PBE predicts that AsSb3 (Cm) (+0.5% biaxial strain in the (100) plane) has a calculated band gap E_g of 0.0 eV.